Calculated properties

[MACE-MPA-0 (machine-learned potential)] ZrCl3 (P63/mcm), Sn substituting for Zr, 1 in 6 (remark: doubtful: it includes the strain energy of another functional's geometry): substitutional energy = 2.0 eV
[optB88-vdW] ordered Ge0.2Si0.8C (P3m1), Bi-for-Si substitution (site 2 of 4), 1/16 substitution (remark: doubtful: it includes the strain energy of another functional's geometry): substitutional energy = 6.7 eV
[PBEsol] Ta (Im-3m), Nb substituting for Ta, 1 in 32: substitutional energy = 0.0 eV
[PBEsol] WSiC2 (P63mc), Al substituting for Si, 1 in 8: substitutional energy = 0.3 eV
[PBEsol] Ge2PbSi (P-4m2), Ga-for-Si substitution, 1/8 substitution: substitutional energy = -0.3 eV
[PBEsol] ordered Mg0.5Cd0.5SnO3 (R3), Tl-for-Cd substitution, 1/4 substitution: substitutional energy = 1.7 eV
[PBE] stannite-type CuGaS4Zn2, Ag-for-Zn substitution, 1/8 substitution (remark: doubtful: it includes the strain energy of another functional's geometry): substitutional energy = 1.9 eV
[PBE] ordered In0.5Ga0.5As (P3m1), Al-for-Ga substitution, biaxial ε∥ = -1.5% on (0001), doping level 1/9 (remark: doubtful): substitutional energy = -0.3 eV
[PBEsol] CSi (Cm), B-for-Si substitution (site 3 of 4), 1/16 substitution: substitutional energy = 1.7 eV
[LAK] HfN6Nb3Ta2 (Pm), Pb-for-Nb substitution (site 1 of 3), 1/6 substitution (remark: doubtful: it includes the strain energy of another functional's geometry): substitutional energy = 6.1 eV
[PBEsol] CNbTa (P3m1), Cr-for-Nb substitution, 1/9 substitution: substitutional energy = 1.3 eV
[PET-OMAD-S (machine-learned potential)] Mg2Zn2S3Te (Amm2), Ga substituting for Zn, 1 in 8: substitutional energy = 0.9 eV